{"compound": "SrCuZnAs2", "space_group": "F222, #22", "system": "F222 order", "method": "PBEsol", "E_form [eV per atom]": -0.5}
{"compound": "ZrNb2AlC2", "space_group": "P6_3/mmc, #194", "method": "r2SCAN", "E_form [eV per atom]": -0.8}
{"compound": "Cd5ZnS2Te4", "space_group": "Cm", "method": "r2SCAN", "E_form [eV per atom]": -0.6}
{"compound": "Y2GaInN4", "space_group": "Cmmm, #65", "method": "optB88-vdW", "remark": "doubtful: it includes the strain energy of another functional's geometry", "E_form [eV per atom]": -1.1}
{"compound": "Sc6Ga2N", "space_group": "Fm-3m, #225", "method": "r2SCAN", "E_form [eV per atom]": -0.9}
{"compound": "BaSrAu3Ge4As", "space_group": "Pmm2, #25", "method": "SevenNet-0 (machine-learned potential)", "E_form [eV per atom]": -0.5}
{"compound": "Sr2In6Si", "space_group": "P-3m1, #164", "method": "r²SCAN+SOC", "E_form [eV per atom]": -0.3}
{"compound": "Ba2AuCuAs2", "space_group": "P-6m2, #187", "method": "OFR2", "remark": "doubtful: it includes the strain energy of another functional's geometry", "E_form [eV per atom]": -0.9}